Calculated properties

[G0W0@r2SCAN, before the exciton] Y2O4 (C2/m, No. 12): computed G0W0 band gap without excitonic effects = 6.54 eV
[G0W0@r2SCAN, before the exciton] rhombohedral TiBaO3: computed G0W0 band gap without excitonic effects = 4.25 eV
[G0W0@r2SCAN, before the exciton] AgBa2RbO4 (I4/mmm, No. 139): computed G0W0 band gap without excitonic effects = 3.76 eV
[G0W0@r2SCAN, before the exciton] RbSbF6 (R-3, No. 148): computed G0W0 band gap without excitonic effects = 10.52 eV